Computed values

Calculations on Ca$_4$HfPtO$_8$ (space group P2/m) (-4.5% biaxial (010) strain at constant perpendicular cell length) with DFT (PBEsol) yield an onset energy of strong light absorption (abs. coeff. 10/μm) of 3.530 eV, a spectral reflectance at 589 nm of 16.77 %, a real part of the complex refractive index at 589 nm of 2.386, an extinction coefficient at 589 nm of 0.023, a real part of the complex refractive index at 193 nm of 2.512 and an extinction coefficient at 193 nm of 1.051.

With DFT (r2SCAN), we obtain for ZnGaNO (space group Pca2$_1$) a calculated lowest direct band-gap energy E$_{dir}$ of 1.702 eV.

Calculations on IrF4 (space group Fdd2) (-1% biaxial strain in the (100) plane) with DFT (r2SCAN) yield a magnetization M of 0.20 μB per atom.

With DFT (PBEsol), we obtain for Ca$_2$RuBiO$_6$ (space group C2/m) a magnetization M of 0.28 μB per atom.